Calculated properties

isolated slab with 6 metal-atom layers built from bulk ferroelectric Pca21 ZrO₂ in the (010) orientation, polar axis c, with 1 NH3 taken up on each face per 27 Å² cell
functional: LDA on r²SCAN+rVV10 geometries
remark: not checked against measurements; the bare film is only metastable
energy change from the bare film (per NH3 taken up, negative if favorable): -1.786 eV